Calculated properties

Calculations on the neutral O interstitial (O_i) in CaCdI4 (C2/m) (periodic cell with 36 atoms) with r²SCAN+D3(BJ) yield a maximum host-atom displacement of 0.885 angstrom.

Calculations on a Pt5Al(10-10) slab (P-62m) (film thickness 8.3 Å) with GGA-PBEsol yield a work function φ of 5.4 eV.

With HSE, we obtain for a neutral Ta vacancy defect (VTa) (next to 1 Ta and 7 W) in Ta3W13 (Amm2) (in the tantalum-rich limit, using a cell of 32 atoms) (remark: doubtful: it includes the strain energy of another functional's geometry) a ΔE_f of 5.5 eV.

Calculations on a neutral Se vacancy defect (VSe) (site 2 of 3) in Mg2Cd4Se3Te3 (Cm) (periodic cell with 36 atoms) with DD-r²SCANH yield a calculated widest DOS gap near the Fermi level E_F of 2.215 eV and a calculated electronic gap between occupied and empty levels of 2.215 eV.

With WC, we obtain for Si at the As position (SiAs) in Al4P3As (P3m1) (sublattice concentration 1/4) (remark: doubtful: it includes the strain energy of another functional's geometry) a substitution energy E_sub of 2.0 eV.

Calculations on Te at the Sb position (TeSb) (next to 1 Al and 3 Ga) in Ga5Al3As6Sb2 (Pm) (sublattice concentration 1/4) with PET-OMAD-S (machine-learned potential) yield a substitution energy E_sub of -0.3 eV.

With r²SCAN+rVV10, we obtain for Mn at the Zn position (MnZn) in chalcopyrite ZnSiAs2 (I-42d) (sublattice concentration 1/10) a substitution energy E_sub of 0.2 eV.

Calculations on a Ca5PdAg4(101) slab (P4/mmm) (film thickness 10.6 Å) with r²SCAN yield an E_surf of 0.8 J m⁻².

Calculations on a BeZn3S4(100) slab (I-42m) (film thickness 5.2 Å) with HSE yield a conduction band minimum below the vacuum level of 5.0 eV.

Calculations on PbCdSn2Te4 (C2/m) with GGA-PBEsol yield a softest optical mode frequency at q = 0 (negative if unstable) of 40.88 cm⁻¹.

Calculations on Sb at the Se position (SbSe) (site 2 of 3) in CdZn5Se3Te3 (Cm) (sublattice concentration 1/9) with r²SCAN yield a cell parameter a of 15.68 angstrom, a b-axis lattice constant of 4.241 angstrom, a cell length c of 10.09 angstrom, an average distance from the impurity site to the 4 nearest atoms of 2.660 angstrom and a relative change in volume per atom of 1.185 %.

Calculations on K2Cr2O7 (C2/c) with TM yield a calculated widest DOS gap near the Fermi level E_F of 2.930 eV and a calculated electronic gap between occupied and empty levels of 2.930 eV.

Calculations on a PdCu3Ga3(0001) slab (P6_3/m) (film thickness 4.2 Å) with r²SCAN yield an average nearest-neighbor distance of 2.558 angstrom, a film thickness t from the outermost nuclear positions of 2.418 angstrom and a shortest nearest-neighbor distance of 2.549 angstrom.

Calculations on the (001) surface of BeAs2 (P21/c) (11.0 Å film) with HSE yield a calculated smallest direct gap of 0.807 eV.

Calculations on Te2AsPS (C2/m) with DFT-LDA (remark: doubtful) yield a hole eff. mass (directional harmonic avg.) of 0.219 mₑ.

Calculations on an YAgAl4Ge2(10-10) slab (R-3m) (film thickness 4.9 Å) with DFT-LDA yield a density of states N(E) averaged over approximately E_F ± 0.2 eV of 0.631 states/eV per atom.

With GGA-PBEsol, we obtain for Ba2Ag6As5 (I4/mmm) (remark: without LO-TO splitting) a highest phonon wavenumber at q = 0 (without LO–TO splitting) of 210 cm⁻¹.

Calculations on a neutral Ag vacancy defect (VAg) in AgInBi (F-43m) (24-site supercell, all Δμ = 0 relative to the elemental phases) with PET-OMat-S (machine-learned potential) yield a ΔE_f of 0.3 eV.

Calculations on MgCd3Zn2Te5S (Cm) with HSE yield a mass density of 5.183 g/cc, an average nearest-neighbor distance of 2.644 angstrom, a cell parameter a of 23.07 angstrom, a b-axis lattice constant of 4.427 angstrom, a cell length c of 7.294 angstrom and an angle β between the conventional lattice vectors a and c of 90.08 degrees.

With r²SCAN+SOC, we obtain for the neutral C interstitial (C_i) in RuRhPt6 (P4/mmm) (periodic cell with 32 atoms) a density of states N(E) averaged over approximately E_F ± 0.4 eV of 1.249 states/eV per atom.

With r²SCAN, we obtain for Zn at the Pt position (ZnPt) in Pt3Cu4 (R3) (Zn doping level: 16.7%) a cell parameter a of 6.979 angstrom, a cell length c of 6.518 angstrom, an average distance from the impurity site to the 12 nearest atoms of 2.639 angstrom and a relative change in volume per atom of -1.474 %.

Calculations on Cs4Mg2SnSi (Amm2) with GGA-PBEsol yield a calculated band gap of 0.3 eV.

Calculations on a Pd2B(110) slab (Pnnm) (film thickness 13.8 Å) with r²SCAN+SOC (remark: doubtful: it includes the strain energy of another functional's geometry) yield an E_surf of 1.4 J m⁻².

Calculations on Sr2MgZnBi4 (C2) with GGA-PBEsol yield a calculated electronic gap between occupied and empty levels of 0.000 eV.